Calculated properties

Within DFT-PBE, the (100) surface of HInO2 in Pmn21 (6.6 Å film) is found to have an ionization potential of 6.69 eV. the PbSnSeTe (11-20) surface in R3m, no. 160 (4.4 Å film) was studied in DFT-r2SCAN, where its ionization potential equals 4.77 eV. A (0001) film of GaAlO3 (about 9 Å thick, with Y for the outermost Ga) was studied in DFT-PBE, where its ionization potential equals 2.24 eV. Within AM05, a sheet of Hf2Zr2S4TeSe3 (remark: doubtful) is found to have an ionization potential of 5.32 eV. Within r2SCAN+D4, a sheet of InGaSe2 in R3m (4 layers) (remark: doubtful) is found to have an ionization potential of 5.92 eV. the yttrium orthoaluminate (11-20) surface in R-3c, no. 167 (5.3 Å film) was studied in DFT-PBEsol, where its ionization potential equals 6.38 eV. Within DFT (LDA), the (010) surface of Ge2Sb2Te5 in Cm (12.2 Å film) is found to have an ionization potential of 4.86 eV. A sheet of W2MoTeS3Se2 was studied in WC (remark: doubtful), where its ionization potential equals 5.11 eV.